DFT results

We ran r2SCAN+rVV10 shifted to the HSE06 gap on CrPSe2S2 (C2/m, no. 12) and found that its principal index of refraction at λ = 589 nm with vibration direction 4° from c is 2.88, its index of refraction along b at a wavelength of 589 nm is 3.46 and its refractive index nearly perpendicular to (100) at a wavelength of 589 nm is 3.66. We ran DFT (r2SCAN) on BaAg4Sn6 (P-6m2) and found that its g(EF) is 0.38 per eV per atom. We ran DFT (r2SCAN) on Sc2Nb3Si3 (Amm2) and found that its V/N is 17.3 Å3/atom. When Bi2Mo2O7(TeO3)2 (P-1, no. 2) is calculated with r2SCAN with spin–orbit coupling, the r2SCAN Eg w/ SOC is 2.82 eV. When AgScS2 (R-3m) is calculated with DFT (r2SCAN), the electron mass m* in the basal (ab) plane is 1.1 m₀ and the me* along c is 5.7 m₀. When Sc2IrGe (P21/m, no. 11) is calculated with DFT (r2SCAN), the unscreened Drude plasma energy is 3.72 eV, the smallest principal Drude plasma energy ħω_p is 1.91 eV, the lowest bulk plasmon energy is 14.34 eV, the solar-weighted absorptance of an optically thick sample is 47 %, the visible light transmission (VLT) through a 10 nm film is 25 % and the hyperbolic window width is 0.00 eV. We ran r2SCAN+rVV10 on MnCrS4 (C2/m) (remark: metallic, and in good metals electrons carry most of the heat) and found that its B/G is 1.89, its longitudinal acoustic velocity is 4.79 km s⁻¹, its transverse elastic wave velocity vt is 2.67 km s⁻¹, its average acoustic velocity is 2.97 km s⁻¹, its Debye temp. is 341 K and its lower limit of lattice thermal conductivity is 0.84 W/mK. When KY2Ti2O5S2 (P4/mmm, no. 123) is calculated with DFT (r2SCAN), the formation enthalpy is -3.02 eV/atom.